We ran DFT-r2SCAN on Sn_Hf-Sc_Hf in monoclinic hafnium oxide [P2₁/c] (q = -1) (remark: such values missed their lab check, which had only other elements) and found that its defect-induced change in the 4f binding energy of one hafnium atom 3.0 Å from the center of the defect (initial-state model, relative to the perfect crystal) is -0.30 eV.